DFT results

WMoS2Se2 (No. 187) was studied in LDA, where its directionally averaged hole effective mass (harmonic mean) equals 0.749 m₀.
Ge3Si5 (No. 35) (+0.8% [010] uniaxial strain) was studied in SCAN, where its calculated E_g equals 0.61 eV.
Within PET-OMat-S (machine-learned potential), Ag3Cu3Al2 (No. 25) is found to have an E_form of -0.06 eV atom⁻¹.
Mg2PbGeO4 (No. 8) was studied in HSE06@PBE, where its calculated E_g equals 2.13 eV.
Within PBE0@PBE, In3Ga2AlN6 (No. 156) (+1.5% [11-20]/[1-100] shear strain) is found to have a calculated lowest direct band-gap energy E_dir of 2.092 eV.
AuMnSn (F-43m) was studied in PBE (remark: without LO-TO splitting), where its highest phonon wavenumber at q = 0 (without LO–TO splitting) equals 151 cm⁻¹.
Within HSE06@PBE, cubic ZnSe is found to have a calculated E_g of 2.13 eV. As measured, it has a band gap of 2.7 eV (zincblende, 298 K).
antiperovskite Ni3InN was studied in PET-OMat-S (machine-learned potential), where its E_form equals -0.10 eV atom⁻¹.